DFT results

[r2SCAN] Zn3TiHf4 (space group P4/mmm): DOS(EF) (with SOC) = 0.64 per eV per atom, atomization energy per atom with SOC = 4.32 eV atom⁻¹
[r²SCAN+rVV10 shifted to the HSE06 gap] Cd2SrAs2 (space group P-3m1): static index of refraction (electronic only) = 3.31, high-frequency relative permittivity = 10.9, 589 nm refractive index = 3.75, zero-frequency electronic birefringence Δn(0) = 0.119, Δn(589 nm) = 0.137, direct optical absorption onset E_onset at 1 μm⁻¹ = 1.01 eV
[r²SCAN+rVV10] LiGeSbF6 (space group P3): conduction-band effective mass = 1.50 m_e
[r2SCAN] VWCr2 (space group P4/mmm): abs(m_spin) on V (SOC) = 1.05 μB, abs(m_spin) on W (SOC) = 0.39 μB, abs(m_spin) on Cr (SOC) = 1.14 μB, net spin moment μS from a spin-orbit calculation = 0.67 μB per formula unit
[r2SCAN] AlCo3Mn5Nb3 (space group P3m1): elastic modulus c11 = 271 GPa, elastic modulus c12 = 71.2 GPa, elastic modulus c13 = 71.2 GPa, elastic modulus c33 = 320 GPa, elastic modulus c44 = 75.4 GPa, elastic modulus c14 = -0.1 GPa
[r²SCAN+rVV10] NiBa2Sb2 (space group Ibam): dNN(Ni–Sb) = 2.56 Å, dNN(Ba–Ni) = 3.38 Å
[r²SCAN+U] trirutile Ta2CrO6 (space group P42/mnm): N_3d(EF) of Cr in states/(eV·Cr atom) = 0.56, N_5d(EF) of Ta in states/(eV·Ta atom) = 0.52, N_2p(EF) of O in states/(eV·O atom) = 0.037
[r2SCAN] YSc2Ir (space group Cmcm): ΔEf = -0.61 eV atom⁻¹
[r2SCAN] CsGa3Se2O6F6 (space group P63mc): average QTAIM atomic volume of Cs = 35.9 Å³, average QTAIM atomic volume of Ga = 6.6 Å³, average QTAIM atomic volume of Se = 16.4 Å³, average QTAIM atomic volume of O = 15.1 Å³, average QTAIM atomic volume of F = 14.0 Å³
[r²SCAN+rVV10] SnCsBrCl2 (space group I4/mcm), recoil-free γ-ray resonance absorption by tin-119: tin isomer shift referenced to SnO2 or CaSnO3 = 4.17 mm/s, ΔEQ(Sn) = 0.12 mm/s, Sn-site Vzz = -1.47 ×10²¹ V/m², EFG asymmetry (Sn) = 0.00
[r2SCAN] Pd12NbTi3 (space group P4/mmm): dNN(Ti–Pd) = 2.73 Å, dNN(Nb–Pd) = 2.76 Å, dNN(Pd–Pd) = 2.76 Å
[r2SCAN] Pb3InY2 (space group Cmmm): intensity reflection coefficient at 450 nm = 61 %, intensity reflection coefficient at 550 nm = 59 %, intensity reflection coefficient at 633 nm = 61 %, intensity reflection coefficient at 650 nm = 62 %
[HSE06] CuNi2SbO6 (space group R3): calculated minimum vertical gap between the valence and conduction bands = 1.64 eV, calculated Eg^SOC = 1.59 eV
[r²SCAN+rVV10] H2SO4 (space group P21/c): energy above the convex hull = 0.0 meV per atom, cohesion energy = 3.97 eV atom⁻¹, calculated density = 2.37 g/cc
[r2SCAN] Pd2Rh3Nb3 (space group Pmmm): real dielectric function ε1(633 nm) = -6.3, optical dielectric constant (imaginary part, 633 nm) = 39
[r²SCAN+rVV10] Ba2P2S6 (space group P21/c): me* at 25° from the ab-plane normal = 0.85 m_e, effective electron mass in the b direction = 1.7 m_e, effective electron mass at 25° to the a direction = 2.4 m_e